{"compound": "low-cristobalite SiO2(101) with 4.9 single silanol groups per square nanometre", "system": "reaction O-Co(C5H5)* + MeOH → O-Co(OMe)* + CpH (co-reactant's ligand exchange; following O-H* + CoCp2 → O-Co(C5H5)* + CpH; the grafted Co is bonded to one O and one OH of the surface), in-plane supercell area 1.63 nm²", "method": "ωB97M-V//r2SCAN+rVV10", "remark": "r2SCAN+rVV10 missed its lab check on barriers; a spin crossing wasn't calculated; its electronic state is in doubt; the reference surface isn't in its lowest form; the reference surface relaxed to a lower form", "activation energy from the adsorbed state [eV]": 0.91, "overall reaction barrier, maximum energy rise from any state to a subsequent state, including product desorption [eV]": 1.18}
{"compound": "hydroxylated bixbyite In2O3(111) with 3.4 bridging OH/nm²", "system": "reaction O-GaEt2* + H2O → O-GaEt(OH)* + C2H6 (co-reactant's ligand exchange; following O-H* + GaEt3 → O-GaEt2* + C2H6; the grafted Ga is bonded to one O and one OH of the surface), in-plane supercell area 1.78 nm²", "method": "ωB97M-V//r2SCAN+rVV10", "remark": "r2SCAN+rVV10 missed its lab check on barriers; a higher saddle may lie on the way; the barrier may be largely the molecule's release from another site", "activation energy from the adsorbed state [eV]": 1.49, "relative energy of the transition state (zero = separated reactants) [eV]": 0.40, "energy barrier of the reverse surface reaction, from adsorbed products [eV]": 1.50}